First-principles data

| compound | symmetry | functional | formation energy [eV/atom] |
|---|---|---|---|
| Na5Cd12In12 | I-43m | DFT-r2SCAN | -0.1 |
| Zr2N | R-3m | rev-vdW-DF2 | -1.3 |
| Hf4Pd5Sn4 | P-43m, no. 215 | DFT-r2SCAN | -0.7 |
| Hf4N3 | I-43m, no. 217 | DFT-r2SCAN | -1.6 |
| Mg3HfTaN5 | P-1, no. 2 | HSEsol | -1.4 |
| Rb3Ag | P2_1/m, no. 11 | DFT-r2SCAN | 0.0 |
| GaGeSbO6 | P4_2nm, no. 102 | DFT-r2SCAN | -1.8 |
| ErCo2Zn2C | P4/mmm, no. 123 | DFT-r2SCAN | -0.2 |
| TiCo6Ga5 | Cmmm, no. 65 | DFT-r2SCAN | -0.3 |
| delafossite CuRhO2 | R-3m | r2SCAN+rVV10 | -0.8 |
| SrSmNiO4 | I4mm, no. 107 | DFT-r2SCAN | -2.6 |
| Ba2SrLaZr2Ti2N8 | P4mm, no. 99 | r2SCAN+rVV10 | -1.6 |